- Ta2Mo3 (R-3m): PBEsol formation energy -0.17 eV per atom
- Ta2VNbC2 (P3m1, No. 156): r2SCAN formation energy -0.63 eV per atom
- TiVSi2 (P4/mmm): r2SCAN formation energy -0.19 eV per atom
- ScCu2 (I4/mmm, No. 139): PET-MAD-S 1.6 (machine-learned potential) formation energy -0.25 eV per atom
- Y3AgIr2 (P-3m1): PBEsol formation energy -0.67 eV per atom
- YSc3Ni4Bi4 (P-43m, No. 215): PBEsol formation energy -0.69 eV per atom
- C15 TaV2 (Fd-3m, No. 227): PBEsol formation energy -0.11 eV per atom
- ZrHfC (R3m, No. 160): r2SCAN formation energy -0.77 eV per atom